Computed values

When orthorhombic CaIrAlSn [Cmc21, no. 36] (at 2 GPa) is calculated with HSE06 hybrid DFT, the theoretical band-gap energy is 0.00 eV.

We ran evGW0@r2SCAN on triclinic Y3In3Se2S4 [P1, no. 1] and found that its theoretical band-gap energy is 1.38 eV.

We ran DFT-LDA on Nb4MoGa [P4/mcc] (on the lattice of Hf4MoGa) and found that its theoretical band-gap energy is 0.00 eV.

When rhombohedral Na2AgTlF6 [R3, no. 146] (at 2.5 GPa) is calculated with DD-RSH-CAM, the theoretical band-gap energy is 5.80 eV.

When orthorhombic Mn3NiAl4 [Pmmm, no. 47] is calculated with PBEsol+DMFT, the theoretical band-gap energy is 0.00 eV.

When tetragonal Sr2CoO3Cl [P4/nmm, no. 129] (no spin) is calculated with HSE06 hybrid DFT, the theoretical band-gap energy is 2.62 eV.

When tetragonal Na2ScRuO6 [I4/mmm, no. 139] is calculated with HSE06 hybrid DFT, the theoretical band-gap energy is 0.00 eV.

We ran r2SCAN+D3(BJ) on triclinic HfSnSe4 [P-1, no. 2] (P-1 order with 50% unlike pairs) and found that its theoretical band-gap energy is 0.74 eV.

When orthorhombic Ni2Ag3 [Immm, no. 71] (on the lattice of Ni2Cu3) is calculated with DFT-LDA, the theoretical band-gap energy is 0.00 eV.

We ran DFT (PBEsol) on Ti5Te8 [C2/m] and found that its theoretical band-gap energy is 0.00 eV.

We ran WC on cubic ZnIr2Ge [Fm-3m, no. 225] and found that its theoretical band-gap energy is 0.00 eV.

When HfTi3Se8 [C2/m] (-0.75% biaxial strain in the (001) plane) is calculated with r2SCAN meta-GGA, the theoretical band-gap energy is 0.00 eV.

When hexagonal CaSc2HfO6 [P-6m2, no. 187] is calculated with HSE06 hybrid DFT, the theoretical band-gap energy is 1.09 eV.

When monoclinic Pd8Sn3 [C2/m, no. 12] (+4.5% uniaxial strain along [100], other dimensions held) is calculated with r2SCAN meta-GGA, the theoretical band-gap energy is 0.00 eV.

When PtPdCuGa [P4mm] is calculated with HSEsol, the theoretical band-gap energy is 0.00 eV.

When orthorhombic Cu2ZnZrSe4 [Fmm2, no. 42] is calculated with revPBE0, the theoretical band-gap energy is 2.53 eV.